First-principles data

Compound	System	Method	Remark	Result
amorphous GaZnO_x (Ga/Zn = 5/1)	Ga atom (bonded to 4 O; 3.73 Å from the defect) at interstitial H (charge -1; as a hydroxyl; nearest metals Zn at 2.5 Å, Ga at 2.5 Å, Ga at 2.5 Å, Ga at 2.6 Å and Ga at 2.8 Å)	HSE06 on r2SCAN geometries	such values missed their lab check; a learned potential made the glass; metals trap two of the electrons; includes a lasting rearrangement of the glass	⁷¹Ga quadrupole coupling C_Q (eQV_zz/h) -21.7 MHz
amorphous InGaO_x (In/Ga = 1/5)	Ga atom (bonded to 6 O; 3.95 Å from the defect) at interstitial H (charge -1; as H on metal; nearest metals Ga at 1.5 Å, In at 2.3 Å, Ga at 2.3 Å, Ga at 3.5 Å and Ga at 3.5 Å)	r²SCAN	such values missed their lab check; a learned potential made the glass; usually not the lowest form at this charge; includes a lasting rearrangement of the glass	⁷¹Ga quadrupole coupling C_Q (eQV_zz/h) 8.1 MHz; asymmetry parameter η of the electric field gradient tensor 0.43
amorphous InGaO_x (In/Ga = 1/2)	Ga atom (with a share of the trapped electrons; neighbours O at 1.86, 1.88 and 1.90 Å; nearest metal In at 2.50 Å; 2.56 Å from the defect) at interstitial H (charge -1; as a hydroxyl; nearest metals Ga at 2.3 Å, Ga at 2.4 Å, Ga at 2.6 Å, Ga at 3.0 Å and In at 3.3 Å)	LAK on r2SCAN geometries	such values missed their lab check; a learned potential made the glass; metals trap two of the electrons, and in HSE06 such forms are almost never as stable as charge +1	⁷¹Ga quadrupole coupling C_Q (eQV_zz/h) 14.3 MHz; asymmetry parameter η of the electric field gradient tensor 0.87
amorphous mixed oxide of indium, gallium and zinc in the atomic proportions 1:4:1	Ga atom (bonded to 5 O; 3.98 Å from the defect) at an O vacancy holding one H (charge +1; as H on metal; the missing O was bonded to 1 In, 1 Ga and 1 Zn; nearest metals Ga at 1.9 Å, In at 2.1 Å, Zn at 2.2 Å, Ga at 3.5 Å and Zn at 3.6 Å)	LAK on r2SCAN geometries	such values missed their lab check; a learned potential made the glass; the sign means little, as η is near 1	⁷¹Ga quadrupole coupling C_Q (eQV_zz/h) -18.6 MHz
amorphous Ga-Zn oxide (Ga:Zn = 2:1)	Ga atom (bonded to 4 O; 3.44 Å from the defect) at an O vacancy holding two H (charge +2; as one H on metal and a hydroxyl; the missing O was bonded to 2 Ga and 2 Zn; nearest metals Ga at 1.7 Å, Ga at 2.3 Å, Zn at 2.4 Å, Zn at 2.5 Å and Ga at 3.5 Å)	r²SCAN	such values missed their lab check; a learned potential made the glass	⁷¹Ga quadrupole coupling C_Q (eQV_zz/h) 22.3 MHz; asymmetry parameter η of the electric field gradient tensor 0.72
Ga₂O₃ (amorphous)	Ga atom (bonded to 4 O at 1.82 to 1.94 Å), defect-free, quenched sample 7	HSE06 on r2SCAN geometries	such values missed their lab check; a learned potential made the glass	⁷¹Ga quadrupole coupling C_Q (eQV_zz/h) 16.0 MHz
amorphous Ga-Zn oxide (Ga:Zn = 1:1)	Ga atom (bonded to 4 O at 1.82 to 1.88 Å) (the 3rd highest in coupling of 3 such), defect-free, quenched sample 5	HSE06 on r2SCAN geometries	such values missed their lab check; a learned potential made the glass	⁷¹Ga quadrupole coupling C_Q (eQV_zz/h) -9.6 MHz